Computed values

formula	system	theory	remark	energy of molecular adsorption, with negative values meaning bound [eV]
methyl-terminated amorphous SiO2 (model SiOCH, 2.8 Si-CH3 nm⁻² and 1.4 OH nm⁻²) with MoF6 chemisorbed via O-H* + MoF6 → O-MoF5* + HF	H2 adsorbed, supercell area of 1.45 nm²	r²SCAN+rVV10	not checked against measurements; one patch of a glass that a learned potential made; the slab may have a lower form	-0.08
a-Al2O3 slab with 7.2 surface OH per nm²	W(CO)6 adsorbed on a full inhibitor layer of (dimethylamino)trimethylsilane (bound by SiMe3(NMe2) + H* → SiC3H9* + C2H7N; 2.7 per nm²), supercell area of 1.11 nm²	rev-vdW-DF2//r²SCAN+rVV10	not checked against measurements; one patch of a glass that a learned potential made; the slab has a lower form	-0.54
hydroxylated monoclinic ZrO2(-111), with 4.5 bridging OH per nm²	MoO2Br2 adsorbed, 1.33 nm² cell	ωB97M-V//r²SCAN+rVV10	not checked against measurements; includes a rearrangement of the surface; the adsorbed molecule has a nearly broken bond	-2.77
bare Ru(0001)	AlCl3 adsorbed on a full inhibitor layer of (dimethylamino)trimethylsilane (bound by SiMe3(NMe2) → SiC5H14N* + ½ H2; 1.9 per nm²), 1.57 nm² cell	r²SCAN+rVV10	not checked against measurements; the inhibitors move aside, over an unknown barrier	-1.46
bare TiN(100)	H2O adsorbed on a full inhibitor layer of acetylacetone (enol) (bound by Hacac → C5H7O2* + ½ H2; 3.4 per nm²), 1.78 nm² cell	rev-vdW-DF2//r²SCAN+rVV10	r2SCAN+rVV10 missed its lab check on layers' densities and losses	-1.00
a-Si3N4 slab terminated by NH2 (4.3 nm⁻²) and NH (4.3 nm⁻²)	bis(ethylbenzene)molybdenum adsorbed on a full inhibitor layer of butanal (bound by butanal → C4H8O*; 0.9 per nm²), supercell area of 1.16 nm²	rev-vdW-DF2//r²SCAN+rVV10	not checked against measurements; crowded by its periodic images; one patch of a glass that a learned potential made; the slab has a lower form	-0.94
clean (111) surface of copper	bis(ethylcyclopentadienyl)ruthenium adsorbed on a full inhibitor layer of benzotriazole (bound by benzotriazole → C6H4N3* + ½ H2; 4.7 per nm²), supercell area of 1.48 nm²	optB88-vdW//r²SCAN+rVV10	not checked against measurements	-0.76
clean (110) surface of molybdenum	MoCl5 adsorbed on a full inhibitor layer of diethyl disulfide (bound by Et2S2 → 2 C2H5S*; 2.6 per nm²), less one molecule per cell,, supercell area of 1.54 nm²	optB88-vdW//r²SCAN+rVV10	not checked against measurements; the inhibitors move aside, over an unknown barrier	-6.11